Crystal & Method & Remark & Result \\
\hline
isolated Re atom on a suspended pristine 1H-WSe₂ monolayer & rev-vdW-DF2 on r2SCAN+rVV10 geometries & the same calculation in r2SCAN+rVV10 missed its lab check; a second code binds it more weakly & energy relative to the free atom (at the transition state for passing through) -0.93 eV \\
one Y atom on freestanding single-layer h-BN with an isolated N monovacancy & RPBE on r2SCAN+rVV10 geometries & the same calculation in r2SCAN+rVV10 missed its lab check; a lower path may be missing & energy relative to the free atom (at the transition state for passing through) 1.32 eV; energy relative to an adatom on the pristine sheet (at the transition state for passing through) 1.26 eV \\
one Bi atom on a substrate-free InSe single layer with an isolated Se vacancy in the uppermost Se plane & HSE06+rVV10 on r2SCAN+rVV10 geometries & the same calculation in r2SCAN+rVV10 missed its lab check; the path crosses beside the opening; may not be converged & energy relative to the free atom (at the transition state for passing through) 0.55 eV; energy relative to an adatom on the pristine sheet (at the transition state for passing through) 0.88 eV \\
Ru/1T-TiS₂ monolayer with one upper-face S monovacancy (one Ru atom, no substrate) & r2SCAN+rVV10 & this method missed its lab check & energy relative to the free atom (at the transition state for passing through) -3.31 eV; energy relative to bulk Ru (at the transition state for passing through) 3.36 eV; energy relative to an adatom on the pristine sheet (at the transition state for passing through) 1.64 eV \\
lone Ru atom on a substrate-free pristine InSe single layer & RPBE on r2SCAN+rVV10 geometries & the same calculation in r2SCAN+rVV10 missed its lab check; may not be converged & energy relative to the free atom (at the transition state for passing through) -1.19 eV \\
one C atom on free-standing monolayer h-BN with a divacancy & r2SCAN+rVV10 & r2SCAN+rVV10 missed the one such barrier measured; the top is a crossing of two spin states, not a saddle & energy relative to the free atom (at the transition state for passing through) -8.62 eV \\
single cesium adatom on suspended monolayer HfS₂ (1T polytype) without defects & RPBE on r2SCAN+rVV10 geometries & the same calculation in r2SCAN+rVV10 missed its lab check; may not be converged & energy relative to the free atom (at the transition state for passing through) 5.33 eV \\
single potassium adatom on suspended monolayer ZrS₂ (1T polytype) without defects & r2SCAN+rVV10 & this method missed its lab check; may not be converged & energy relative to the free atom (at the transition state for passing through) 3.32 eV; energy relative to bulk K (at the transition state for passing through) 4.24 eV \\
one cobalt atom on an unsupported hexagonal BN monolayer with a 21.8° tilt boundary of five- and seven-membered rings, with N-N bonds & r2SCAN+rVV10 & this method missed its lab check; the highest hop lies on one face, not in the crossing & energy relative to the free atom (at the transition state for passing through) 0.48 eV; energy relative to bulk Co (at the transition state for passing through) 5.37 eV; energy relative to an adatom on the pristine sheet (at the transition state for passing through) 1.23 eV \\
one Mn atom on free-standing monolayer 1T-PtSe2 with one Se vacancy in the upper face & rev-vdW-DF2 on r2SCAN+rVV10 geometries & the same calculation in r2SCAN+rVV10 missed its lab check; the top is a crossing of two electronic states & energy relative to the free atom (at the transition state for passing through) -2.24 eV; energy relative to an adatom on the pristine sheet (at the transition state for passing through) -0.33 eV \\
one Pb atom on free-standing monolayer 1H-TaS2 with two S vacancies, one in each face and as close as they can be & rev-vdW-DF2 & the same calculation in r2SCAN+rVV10 missed its lab check & energy relative to the free atom (at the transition state for passing through) -1.17 eV; energy relative to bulk Pb (at the transition state for passing through) 1.98 eV; energy relative to an adatom on the pristine sheet (at the transition state for passing through) 2.62 eV \\
one indium atom on an unsupported 1H-MoSe₂ monolayer with a pair of selenium vacancies stacked directly above one another in the two faces & RPBE on r2SCAN+rVV10 geometries & the same calculation in r2SCAN+rVV10 missed its lab check; the top is a crossing of two electronic states & energy relative to the free atom (at the transition state for passing through) 1.25 eV; energy relative to an adatom on the pristine sheet (at the transition state for passing through) 1.73 eV \\
Hf/1T-PtSe₂ monolayer with one upper-face Se monovacancy (one Hf atom, no substrate) & RPBE on r2SCAN+rVV10 geometries & the same calculation in r2SCAN+rVV10 missed its lab check; may not be converged & energy relative to the free atom (at the transition state for passing through) -3.50 eV \\
one Mn atom on free-standing graphene with a six-atom hole (one ring) whose 6 rim atoms each carry one F & HSE06+rVV10 on r2SCAN+rVV10 geometries & the same calculation in r2SCAN+rVV10 missed its lab check; the top is a crossing of two electronic states & energy relative to the free atom (at the transition state for passing through) 0.93 eV; energy relative to an adatom on the pristine sheet (at the transition state for passing through) 0.96 eV \\
one Mo atom on free-standing monolayer 1H-MoS2 with two neighbouring empty S columns & rev-vdW-DF2 on r2SCAN+rVV10 geometries & the same calculation in r2SCAN+rVV10 missed its lab check; a lower path may be missing & energy relative to the free atom (at the transition state for passing through) -3.51 eV; energy relative to an adatom on the pristine sheet (at the transition state for passing through) -1.80 eV \\
one K atom on free-standing monolayer 1T-TiS2 with two S vacancies, one in each face and as close as they can be & RPBE on r2SCAN+rVV10 geometries & the same calculation in r2SCAN+rVV10 missed its lab check; the empty opening is metastable & energy relative to the free atom (at the transition state for passing through) -0.04 eV; energy relative to an adatom on the pristine sheet (at the transition state for passing through) 2.85 eV \\
one Y atom on free-standing monolayer 1H-NbS2 with two S vacancies, one in each face and as close as they can be & RPBE on rev-vdW-DF2 geometries & the same calculation in r2SCAN+rVV10 missed its lab check & energy relative to the free atom (at the transition state for passing through) -4.08 eV; energy relative to an adatom on the pristine sheet (at the transition state for passing through) 2.32 eV \\
one lithium atom on an unsupported 1H-WSe₂ monolayer with a pair of selenium vacancies stacked directly above one another in the two faces & r2SCAN+rVV10 & this method missed its lab check; the path crosses beside the opening & energy relative to the free atom (at the transition state for passing through) 1.30 eV; energy relative to bulk Li (at the transition state for passing through) 2.92 eV; energy relative to an adatom on the pristine sheet (at the transition state for passing through) 2.50 eV \\
one Sn atom on free-standing graphene with a divacancy & RPBE on r2SCAN+rVV10 geometries & the same calculation in r2SCAN+rVV10 missed its lab check; the highest hop lies on one face, not in the crossing & energy relative to the free atom (at the transition state for passing through) -1.12 eV; energy relative to an adatom on the pristine sheet (at the transition state for passing through) -1.14 eV \\
single Cr atom on free-standing monolayer 1H-MoS₂ doped with O at both S sites of one column & HSE06+rVV10 on r2SCAN+rVV10 geometries & the same calculation in r2SCAN+rVV10 missed its lab check; the path crosses beside the opening & energy relative to the free atom (at the transition state for passing through) 2.07 eV; energy relative to an adatom on the pristine sheet (at the transition state for passing through) 3.28 eV \\
one Ir atom on a free-standing 1H-MoSe₂ sheet with a MoSe3 vacancy complex cut from the top side, three Se neighbours of the missing Mo being absent & r2SCAN+rVV10 & this method missed its lab check; the top is a crossing of two electronic states & energy relative to the free atom (at the transition state for passing through) -7.53 eV; energy relative to bulk Ir (at the transition state for passing through) 0.06 eV; energy relative to an adatom on the pristine sheet (at the transition state for passing through) -4.63 eV \\
single S atom interacting with a perfect free-standing monolayer of 1H-WS₂ & r2SCAN+rVV10 & r2SCAN+rVV10 missed the one such barrier measured; bonds of the sheet break open; the guest pulls one of the sheet's atoms from its place; changing places with one of the sheet's atoms may be far easier; changing places with one of the sheet's atoms is probably far easier & energy relative to the free atom (at the transition state for passing through) 4.09 eV \\
Al/1T-SnS₂ monolayer with one upper-face S monovacancy (one Al atom, no substrate) & HSE06+rVV10 on r2SCAN+rVV10 geometries & the same calculation in r2SCAN+rVV10 missed its lab check; may not be converged; the highest hop lies on one face, not in the crossing & energy relative to the free atom (at the transition state for passing through) -2.25 eV; energy relative to an adatom on the pristine sheet (at the transition state for passing through) 1.18 eV \\
one W atom on substrate-free graphene with a complex of one C vacancy and 3 N substitutionals on its rim sites & rev-vdW-DF2 on r2SCAN+rVV10 geometries & the same calculation in r2SCAN+rVV10 missed its lab check & energy relative to the free atom (at the transition state for passing through) -3.45 eV; energy relative to an adatom on the pristine sheet (at the transition state for passing through) -2.78 eV \\